DFT (LDA) run on tetragonal iron disilicide (FeSi2) [P4/mmm], Cu replacing Fe (CuFe), 1 in 8 finished: average DOS within approximately ±0.4 eV of the Fermi level = 0.406 states/eV per atom, spin polarisation near the Fermi level = 16.15 %, total magnetization of the cell = 1.501 μB, largest atomic spin magnetic moment = 0.321 μB